With r²SCAN, we obtain for a (110)-oriented surface of LaZrPd2 in P4/mmm (film thickness 7.1 Å) (remark: doubtful) a DOS within ~0.2 eV of EF of 0.663 states/eV per atom. With r²SCAN+SOC, we obtain for a (100)-oriented surface of Ba6Au2Al in Fmmm (film thickness 11.4 Å) a DOS within ~0.2 eV of EF of 0.927 states/eV per atom. With TASK, we obtain for a (100)-oriented surface of Au3Ag2Sn2 in C2/m (film thickness 9.9 Å) (remark: doubtful) a DOS within ~0.2 eV of EF of 0.315 states/eV per atom. With mTASK, we obtain for a (110)-oriented surface of Sr2PdAg in Fm-3m (film thickness 5.3 Å) (remark: doubtful) a DOS within ~0.2 eV of EF of 0.486 states/eV per atom.